Within PBEsol, B₅PN₂Sb₂ [Imm2] is found to have a D(E) averaged from about 0.2 eV below to about 0.2 eV above E_F of 0.106 states/eV per atom.
Within LDA, PdLi8 [I4/mmm] is found to have a D(E) averaged from about 0.2 eV below to about 0.2 eV above E_F of 0.398 states/eV per atom.
Within r2SCAN-L, Cu3CS4 [I-42m] (remark: doubtful: the average over energy may be far from the value at the Fermi level itself, and can even change the other way) is found to have a D(E) averaged from about 0.2 eV below to about 0.2 eV above E_F of 0.650 states/eV per atom.
Sr₂Ir₄InGe₃ [P4̄m2] (fixed Ca₂Ir₄InGe₃ cell) was studied in r2SCAN, where its D(E) averaged from about 0.2 eV below to about 0.2 eV above E_F equals 0.414 states/eV per atom.
Within SCAN+rVV10, TmNiGe [P6₃/mmc] (fixed TmAuGe cell) is found to have a D(E) averaged from about 0.2 eV below to about 0.2 eV above E_F of 1.759 states/eV per atom, a spin polarization ratio near the Fermi energy of -64.77 % and a maximum atom-resolved spin moment of 1.715 Bohr magnetons.
Within PBEsol, BaIn₄Sb₂ [C2/m] (+1.5% [001]/[010] shear strain) is found to have a D(E) averaged from about 0.2 eV below to about 0.2 eV above E_F of 0.306 states/eV per atom, a strain energy of 0.466 meV per atom and a σ_shear of 0.324 GPa.
NpNi2Si2 [I4/mmm] was studied in HSE06 (remark: not the ground state), where its D(E) averaged from about 0.2 eV below to about 0.2 eV above E_F equals 0.484 states/eV per atom, its spin polarization ratio near the Fermi energy equals -28.52 % and its maximum atom-resolved spin moment equals 3.135 Bohr magnetons.
CsFe₂Sb₂ [I4/mmm] was studied in r2SCAN, where its D(E) averaged from about 0.2 eV below to about 0.2 eV above E_F equals 0.556 states/eV per atom, its spin polarization ratio near the Fermi energy equals -28.50 % and its maximum atom-resolved spin moment equals 2.731 Bohr magnetons.
ZrWGe [P4/nmm] was studied in MS2, where its D(E) averaged from about 0.2 eV below to about 0.2 eV above E_F equals 0.653 states/eV per atom.
Zr₄GaSi [I422] was studied in HSE06, where its D(E) averaged from about 0.2 eV below to about 0.2 eV above E_F equals 0.585 states/eV per atom, its Hill shear modulus equals 82.85 GPa, its VRH Young's modulus equals 202.6 GPa, its elastic stiffness constant C11 equals 205.9 GPa, its elastic stiffness constant C12 equals 65.55 GPa and its elastic stiffness constant C13 equals 79.20 GPa.
epsilon-Ag₃Sn (+4.5% [010]/[001] shear strain) was studied in r2SCAN, where its D(E) averaged from about 0.2 eV below to about 0.2 eV above E_F equals 0.267 states/eV per atom, its strain energy equals 3.187 meV per atom and its σ_shear equals 1.186 GPa.
YbCo2Ga2 [I4/mmm] (-1% biaxial strain in the (001) plane) was studied in MN12-SX, where its D(E) averaged from about 0.2 eV below to about 0.2 eV above E_F equals 0.481 states/eV per atom.
Co₂PtAl₃ [P3m1] was studied in LDA, where its D(E) averaged from about 0.2 eV below to about 0.2 eV above E_F equals 0.799 states/eV per atom, its spin polarization ratio near the Fermi energy equals -45.54 %, its maximum atom-resolved spin moment equals 1.757 Bohr magnetons, its magnetocrystalline anisotropy K per atom (K > 0 for an easy axis) equals 0.042 meV per atom, its magnetocrystalline anisotropy energy density (positive for an easy axis) equals 0.495 MJ/m³ and its m_L (most magnetic element) equals 0.104 Bohr magnetons.
Ga₂Bi₂Se₅ [P3̄m1] was studied in rev-vdW-DF2, where its D(E) averaged from about 0.2 eV below to about 0.2 eV above E_F equals 0.231 states/eV per atom.
Within MS0, Ca₂HfBiO₆ [R3] (+3% uniaxial strain parallel to [11̄00]) is found to have a D(E) averaged from about 0.2 eV below to about 0.2 eV above E_F of 0.360 states/eV per atom.
Y3Mn2In3 [P-62m] was studied in HISS, where its D(E) averaged from about 0.2 eV below to about 0.2 eV above E_F equals 0.407 states/eV per atom, its spin polarization ratio near the Fermi energy equals 6.64 % and its maximum atom-resolved spin moment equals 4.638 Bohr magnetons.
Within r2SCAN, CoCu₂Ti₄ [R3̄m] is found to have a D(E) averaged from about 0.2 eV below to about 0.2 eV above E_F of 0.854 states/eV per atom.
Within rev-vdW-DF2, TiMo₅ [P3̄m1] is found to have a D(E) averaged from about 0.2 eV below to about 0.2 eV above E_F of 0.540 states/eV per atom.
V₂IrNi₂Si₄ [P3m1] was studied in rMS-RPBEl, where its D(E) averaged from about 0.2 eV below to about 0.2 eV above E_F equals 0.419 states/eV per atom, its spin polarization ratio near the Fermi energy equals 27.85 % and its maximum atom-resolved spin moment equals 0.790 Bohr magnetons.
Hf₂ZnO [Cmcm] was studied in N12, where its D(E) averaged from about 0.2 eV below to about 0.2 eV above E_F equals 0.492 states/eV per atom.
RhPtAl₂ [Fm3̄m] (fixed RhNiAl₂ cell) was studied in HSE06, where its D(E) averaged from about 0.2 eV below to about 0.2 eV above E_F equals 0.476 states/eV per atom and its average Fermi velocity equals 6.588 10⁵ m/s.
Within LDA, Pb₃Ni₂O₅ [Cmmm] is found to have a D(E) averaged from about 0.2 eV below to about 0.2 eV above E_F of 0.724 states/eV per atom and a maximum atom-resolved spin moment of 0.004 Bohr magnetons.
BaNbS3 [Pm-3m] (+0.5% biaxial strain in the (001) plane) was studied in HSE12s, where its D(E) averaged from about 0.2 eV below to about 0.2 eV above E_F equals 0.233 states/eV per atom, its strain energy equals 0.730 meV per atom and its avg. in-plane stress (+ = tension) equals 1.007 GPa.
CrRu3 [Pm-3m] was studied in PBEsol, where its D(E) averaged from about 0.2 eV below to about 0.2 eV above E_F equals 1.056 states/eV per atom and its average Fermi velocity equals 4.466 10⁵ m/s.